DFT results

At the PET-MAD-S 1.6 (machine-learned potential) level, CaAgAs(11-20) (P6_3/mmc, #194) (11.1 Å film) shows a surface energy of 0.92 J/m2. At the RPBE level, SrAl4 (I4/mmm, #139) (remark: doubtful: it includes the strain energy of another functional's geometry) shows a formation energy of -0.22 eV/atom. According to LDA, MnP-type chromium phosphide(001) (8.8 Å film) (remark: doubtful) has a work function of 4.96 eV. According to PBE+D3(BJ), a freestanding sheet of arsenic telluride (As2Te3) (C2/m, #12) (4 layers) has a calculated band gap of 0.44 eV. As measured, bulk As2Te3 (monoclinic, C2/m) has a band gap of 1.0 eV (0 K). According to PBE+D3(BJ), Cl substituting for S (site 2 of 3) in TaPtS3Se (P3m1) (1 in 12) has a lattice constant a of 3.477 Å, a lattice constant c of 11.04 Å, a mean distance from the doped site to its 3 nearest neighbours of 2.522 Å and a change in volume per atom of 0.502 %. According to PBEsol, V(Zr)⁰ in zirconium nitride (ZrN) (P6_3/mmc, #194) (under +1.5% of biaxial strain in the (0001) plane, 36-atom cell, Zr-rich) has a formation energy of 4.77 eV. At the PBE+D3(BJ) level, CeLaTe6 (Amm2, #38) shows a lattice constant a of 4.378 Å, a lattice constant b of 4.367 Å, a lattice constant c of 25.53 Å, a density of 7.110 g/cm³, a mean distance to the nearest neighbour of 3.159 Å and a mean spacing of the layers of 12.76 Å. According to PBE, α-titanium(0001) (15.8 Å film) (remark: doubtful: it includes the strain energy of another functional's geometry) has a surface energy of 2.01 J/m2. Measurements on Ti (P63/mmc) find a mean surface energy of 1.7 J/m². At the PW91 level, TlIn (Imma, #74) (remark: doubtful: it includes the strain energy of another functional's geometry) shows a formation energy of 0.03 eV/atom. According to HSE06, Al5P2As2Sb (Imm2) has a calculated smallest direct gap of 1.758 eV. According to r2SCAN+rVV10, Rb(Ba) in BaIr2P2 (I4/mmm, #139) (1 in 5) has a density of states within about 0.4 eV of the Fermi level of 0.401 states/eV per atom. According to PBE+D3(BJ), wurtzite cadmium oxide(10-10) (P6_3mc, #186) (9.4 Å film) has an electron affinity of 5.13 eV. According to HSE06, a freestanding sheet of chromium thiophosphate (CrPS4) has an electron affinity of 4.26 eV. At the LDA level, a freestanding sheet of Ge4SSeTe2 (Pm, #6) (2 layers) (remark: doubtful: the gap is so narrow that the bands may be inverted) shows a hole mass (harmonic mean over directions) of 0.263 m_e. According to HSE06, a freestanding sheet of Sn2ScBiSb2Te8 has a calculated band gap of 1.02 eV. According to PBE, Zn(In) (next to 3 N and 1 P) in In2PN (P3m1, #156) (1 in 18) has a calculated gap between filled and empty levels of 0.000 eV.